Cs2TiSe3 (Cmcm), +2% biaxial strain in the (010) plane, other dimensions held
functional: HSE06
calculated band gap: 2.02 eV

CdNiSi2Y (#119), at the lattice parameters of YNiZnSi2
functional: r2SCAN
remark: without LO-TO splitting
top optical phonon: 558 cm⁻¹

CaS2Sn (#123)
functional: PBEsol
volume: 23.1 Å³ per atom

BrCs2I3Sn (#107)
functional: GAM
calculated band gap: 1.09 eV

V3Mo2 (R-3m), at 6 GPa
functional: mBEEF
density of states within about 0.2 eV of the Fermi level: 0.756 states/eV per atom

stannite-type Cu2HgSiTe4
functional: HSE06
energy of formation: -0.24 eV per atom

AlB2P3 (#156), pressure: 2.5 GPa
functional: LDA
calculated band gap: 0.00 eV

hcp Ti
functional: r2SCAN
resistivity times mean free path, ρλ (along c): 10.47 10⁻¹⁶ Ω m²